Task: estimate the r2SCAN with HSE06 band edges result for substitutional titanium on the tantalum site (TiTa) in CsTaB2O6 [#31] (remark: further charges may be stable).
Answer: transition level ε(+1/0) measured from the VBM 1.17 eV, transition level ε(+1/0) measured down from the CBM 3.77 eV, transition level ε(0/-1) measured from the VBM 1.37 eV and transition level ε(0/-1) measured down from the CBM 3.57 eV

Task: estimate the r2SCAN with HSE06 band edges result for substitutional holmium on the cadmium site (HoCd) in MgCd2ZnO4 [#74] (Wyck. 4d, x/a = 0.25, y/b = 0.25, z/c = 0.75) (remark: further charges may be stable; 4f levels left out).
Answer: transition level ε(+1/0) measured from the VBM 1.92 eV and transition level ε(+1/0) measured down from the CBM 0.01 eV